Al₂TaTi [I4/mmm, No. 139] | GGA-PBEsol | shear modulus μ 72 GPa | E 184 GPa
Al₆Au₂Ag [P-3m1, No. 164] | r²SCAN | ρ 6.73 g cm⁻³ | decomposition energy (negative if stable) 10 meV/atom | cohesive energy of the solid 3.80 eV atom⁻¹ | density of states at the Fermi level 0.28 per eV per atom
(110)-oriented Sc₃YC₃ surface [P2₁3, No. 198] | r2SCAN+rVV10 | semilocal ionization energy 3.45 eV | electron affinity (semilocal DFT) 2.71 eV
SnMg₃Li₂P₄ [I-42m, No. 121], start: r²SCAN | GW (G0W0 from r2SCAN) | calculated bandgap energy 2.67 eV
Sn₂CaSb₂ [R-3m, No. 166], Hᵢ center | r²SCAN (remark: in a cell of 15 atoms) | single-atom hydrogen binding energy in the host -0.86 eV | change in cell volume induced by one extra hydrogen atom 4.4 Å³
ZnMg₂O₃ [I4/mmm, No. 139] | r²SCAN | electron DOS mass 0.32 m0 | hole density-of-states effective mass 4.20 m0 | minimum CB to CB+1 separation ΔE_min around the CBM 4.48 eV | lightest principal electron mass 0.32 m0 | effective electron mass mn* in the direction of largest mass 0.34 m0 | energy of the lowest opposite-spin conduction state above the conduction band minimum 0.00 eV
Be₃Zn₂₄S₂₆ [Cm, No. 8] | r²SCAN | atomic volume 19.4 Å3/atom
KGe₂As₃O₁₂ [R-3, No. 148] | GGA-PBEsol | net magnetization 0.00 μB per atom